AlSiP (space group P3m1), donors: 5, acceptors: 5, bias: 0.3 by HSE06 with spin-orbit coupling => calculated excess of its least direct gap over that gap 1.04 eV, density-of-states mass of the n side's electrons 0.97 mₑ
BiSb3S6 (space group P21/m), plane: (-1 0 2), donors: 5, acceptors: 5, bias: 0.3 by HSE06 with spin-orbit coupling => calculated excess of its least direct gap over that gap 0.09 eV, density-of-states mass of the n side's electrons 0.68 mₑ
AlSr2SbO6 (space group I4/m), donors: 5, acceptors: 5, bias: 0.3 by HSE06 with spin-orbit coupling => calculated excess of its least direct gap over that gap 0.00 eV, density-of-states mass of the n side's electrons 0.34 mₑ